At the DFT (r2SCAN) level, the Ru3Ir2NiAl2 (110) surface (P4/mmm) (9.6 Å film) shows a ⟨dNN⟩ of 2.528 Å, a separation of the film's two opposite outermost atomic planes of 8.103 Å and a shortest interatomic distance of 2.391 Å.